DFT (r2SCAN) run on monoclinic Ga2S3 finished: clamped-ion dielectric permittivity ε(∞) = 5.57, lowest optical phonon frequency at Γ = 74 1/cm, maximum phonon frequency ω_max at Γ (with NAC) = 428 1/cm; vs expt.: Ga2S3 (γ, F-43m): electronic permittivity = 5.8 (298 K, infrared reflectivity)
hybrid DFT (HSE06) run on tetragonal CuCaN (P42/mmc) finished: calculated band gap = 1.38 eV
DFT (r2SCAN) run on NaMgSb (P4/nmm), (001) surface finished: ionization energy = 3.24 eV
DFT (r2SCAN) run on AgPtAsS2 (Cmc21) finished: high-frequency dielectric constant ε∞ (r2SCAN) = 15.90
DFT (r2SCAN) run on tetragonal WSi2 (I4/mmm), (110) facet finished: E_vac − EF = 4.24 eV; vs expt.: WSi2 (I4/mmm): work function = 4.62 eV
r2SCAN+rVV10 run on monazite-type CrLaO4 finished: formation energy = -2.89 eV/atom
DFT (r2SCAN) run on hexagonal GaW2C (P63/mmc), (10-12) facet finished: E_vac − EF = 4.22 eV
DFT (r2SCAN) run on β-WB (Cmcm), isolated Pd impurity finished: heat of solution of palladium on the tungsten sublattice = 1.03 eV, enthalpy of solution of Pd substituting for W at the solubility limit = 1.26 eV, Pd_W defect relaxation volume ΔV_rel = 0.6 Å3, solute–vacancy binding energy of Pd substituting for W = 0.19 eV
DFT (r2SCAN) run on monoclinic Ti4CaN6 (C2/m) finished: formation energy = -1.67 eV/atom
hybrid DFT (HSE06) run on tetragonal Cd2HgMgSe4 (I-42m) finished: calculated min. direct gap = 1.55 eV, density = 5.59 g/cm3, decomposition energy (negative if stable) = 6 meV per atom
hybrid DFT (HSE06) run on orthorhombic CaLiP (Pnma) finished: calculated band gap = 2.03 eV
r2SCAN+rVV10 run on orthorhombic CoMn2B2 (Cmmm) finished: density = 6.94 g/cm3, decomposition energy (negative if stable) = 44 meV per atom, cohesive energy per atom = 5.29 eV/atom, total DOS at the Fermi energy = 0.34 per eV per atom